nickel-doped HfO2 in the polar Pca2_1 phase, Ni on 6.25% of cation sites with compensating V_O on 3.12% of O sites, stress-free, single Hf30Ni2O62 special quasirandom structure, collective polarization reversal through the Pbcm intermediate with oxygen crossing the cation planes
functional: PBEsol
remark: not checked against measurements
energy barrier for polarization reversal: 172.9 meV per formula unit
reaction energy of polarization switching, E_final − E_initial, without dopant rearrangement: 25.4 meV per formula unit
spontaneous polarization Ps (half the switched charge along c): 69.4 μC cm⁻²

Mo-substituted orthorhombic Pca2_1 ZrO2 (Mo on 6.25% of cation sites) compensated by vacancies on 3.12% of cation sites, stress-free, single Zr29Mo2O64 special quasirandom structure, collective polarization reversal through the Pbcm intermediate with oxygen crossing the cation planes
functional: LDA
remark: not checked against measurements
energy barrier for polarization reversal: 124.2 meV per formula unit
reaction energy of polarization switching, E_final − E_initial, without dopant rearrangement: 3.9 meV per formula unit
spontaneous polarization Ps (half the switched charge along c): 66.1 μC cm⁻²